Mn2ZrTiO6 (R3), +1.5% biaxial strain in the (0001) plane; revPBE; largest single-site spin moment (m_max): 4.235 Bohr magnetons
WMoSe4 (tungsten molybdenum selenide) (P-6m2), +0.75% (0001) biaxial strain; PBE+D3(BJ); atomic volume: 20.0 A^3/atom
Li2NiAlO4 (lithium nickel aluminum oxide) (C2/m), +3% (001) biaxial strain, out-of-plane dimension fixed; PET-OMat-S (machine-learned potential); strain energy per atom: 13.21 meV/atom; mean in-plane normal stress in the tension-positive convention: 7.723 GPa
Cr3Hf2ZrN6 (chromium hafnium zirconium nitride) (Amm2), pressure: 12 GPa; GGA-PBEsol; atomic volume: 9.8 A^3/atom
InGa3Te2Se2 (P3m1), -1% uniaxial strain along [0001]; PBE+D3(BJ); atomic volume: 28.1 A^3/atom
Y3Cr5GeO14 (P3); r²SCAN; largest single-site spin moment (m_max): 2.900 Bohr magnetons
ZrGeSiO6 (P2); HSE06@PBE; calculated minimum vertical band gap: 6.490 eV
Ga2AlN3 (P3m1), +2.25% shear strain between [1-100] and [0001]; PET-OMat-S (machine-learned potential); strain energy per atom: 1.815 meV/atom; shear stress τ: 2.251 GPa
Si3GePb2 (F222); MACE-MPA-0 (machine-learned potential) (remark: without LO-TO splitting); ω_max(Γ): 338 cm-1
GeBi4Te7 (P-3m1), pressure: 2 GPa; GFN1-xTB (tight binding); atomic volume: 28.2 A^3/atom
Ta2PbS6 (tantalum lead sulfide) (C2/m); PBE+D3(BJ); atomic volume: 19.8 A^3/atom
rock-salt vanadium(III) nitride; LDA+SOC; average DOS within approximately ±0.2 eV of the Fermi level: 0.820 states/eV per atom; average Fermi velocity: 4.497 10⁵ m/s
IrRh2Co9 (P-62m), +2.25% biaxial strain in the (0001) plane, other dimensions held; GGA-PBEsol; net magnetic moment μ: 1.42 μ_B/atom
ScIn2Bi2As (scandium indium bismuth arsenide) (P-6m2); PBE+D3(BJ); formation energy: -0.11 eV/atom
dicopper tin trisulfide (Cm), Imm2-ordered; r²SCAN; relative energy vs. Cc ordering: -0.049 meV/atom
CrN (P-6m2); GGA-PBE; unit-cell edge length a: 2.681 Å; lattice constant c: 2.596 Å; density ρ: 6.784 g cm⁻³; mean nearest-neighbour (NN) spacing: 2.020 Å; minimum first-shell coordination distance d_min of N: 2.020 Å; longest N bond length in the first coordination shell: 2.020 Å; vs experimental value: CrN (fcc, Fm-3m): density 6.12 g/cm³